| crystal | space group | system | theory | result |
|---|---|---|---|---|
| Cr3AlB4 | Pmmm | - | PBEsol+DMFT | maximum dynamically screened moment of a d shell in the paramagnetic state 0.281 μB; instantaneous d-shell moment (maximum over sites) 1.868 μB; quasiparticle mass renormalization 1.308 |
| Ti6VCrMn8 | I4/mmm | - | PBEsol+DMFT | maximum dynamically screened moment of a d shell in the paramagnetic state 0.363 μB; instantaneous d-shell moment (maximum over sites) 1.985 μB; quasiparticle mass renormalization 1.351 |
| V2C | P-3m1 | - | PBEsol+DMFT | maximum dynamically screened moment of a d shell in the paramagnetic state 0.059 μB; instantaneous d-shell moment (maximum over sites) 1.771 μB; quasiparticle mass renormalization 1.202 |
| GdMnSi | P4/nmm | +1% isotropic strain within the (100) plane | PBEsol+DMFT | maximum dynamically screened moment of a d shell in the paramagnetic state 1.953 μB; instantaneous d-shell moment (maximum over sites) 2.629 μB |
| 1T-NbTe2 | - | - | PBEsol+DMFT | maximum dynamically screened moment of a d shell in the paramagnetic state 0.231 μB; instantaneous d-shell moment (maximum over sites) 1.773 μB; quasiparticle mass renormalization 1.153 |
| Co4NiAg3 | R-3m | - | PBEsol+DMFT | maximum dynamically screened moment of a d shell in the paramagnetic state 1.497 μB; instantaneous d-shell moment (maximum over sites) 1.817 μB; quasiparticle mass renormalization 5.520 |
| CoPt4Ge3 | I4/mmm | on the lattice of CoPt4Cu3 | PBEsol+DMFT | maximum dynamically screened moment of a d shell in the paramagnetic state 0.572 μB; instantaneous d-shell moment (maximum over sites) 1.488 μB; quasiparticle mass renormalization 1.270 |
| LaScRu2O6 | R3 | - | PBEsol+DMFT | maximum dynamically screened moment of a d shell in the paramagnetic state 0.761 μB; instantaneous d-shell moment (maximum over sites) 1.446 μB; quasiparticle mass renormalization 2.363 |
| Rh3PO7 | R3m | - | PBEsol+DMFT | maximum dynamically screened moment of a d shell in the paramagnetic state 0.430 μB; instantaneous d-shell moment (maximum over sites) 1.438 μB; quasiparticle mass renormalization 1.688 |
| TiTa2Fe3 | P4/mmm | - | PBEsol+DMFT | maximum dynamically screened moment of a d shell in the paramagnetic state 0.797 μB; instantaneous d-shell moment (maximum over sites) 1.818 μB; quasiparticle mass renormalization 1.836 |
| FeNi2Ga | P4/mmm | at p = 7.5 GPa | PBEsol+DMFT | maximum dynamically screened moment of a d shell in the paramagnetic state 1.991 μB; instantaneous d-shell moment (maximum over sites) 2.375 μB |
| HfMn2Zn3 | P4/mmm | on the lattice of HfTi2Zn3 | PBEsol+DMFT | maximum dynamically screened moment of a d shell in the paramagnetic state 3.411 μB; instantaneous d-shell moment (maximum over sites) 3.555 μB |
| Fe7InN2 | P4/mmm | - | PBEsol+DMFT | maximum dynamically screened moment of a d shell in the paramagnetic state 2.560 μB; instantaneous d-shell moment (maximum over sites) 2.798 μB |
| VAu2 | Cmcm | - | PBEsol+DMFT | maximum dynamically screened moment of a d shell in the paramagnetic state 2.306 μB; instantaneous d-shell moment (maximum over sites) 2.783 μB |
| Ba3Mn2FeO9 | P3m1 | -1.5% biaxial strain in the (0001) plane | PBEsol+DMFT | maximum dynamically screened moment of a d shell in the paramagnetic state 3.736 μB; instantaneous d-shell moment (maximum over sites) 3.896 μB |
| MnNi7 | Cmmm | - | PBEsol+DMFT | maximum dynamically screened moment of a d shell in the paramagnetic state 3.387 μB; instantaneous d-shell moment (maximum over sites) 3.582 μB |